Computed values

C substituted for Si at the Σ3 (112)[1-10] STGB in cubic fluorite-type CoSi2, substitutional at a Si site 0.7 Å from the GB plane, one solute per 1.04 nm²
functional: r²SCAN
remark: not checked against measurements
solute segregation energy, referenced to a substitutional site in bulk CoSi2 (negative values favour segregation): -0.17 eV